- MnZn<sub>2</sub>Te<sub>3</sub> [Imm2]: MACE-MPA-0 (machine-learned potential) (remark: not the ground state) volume 31 Å³/atom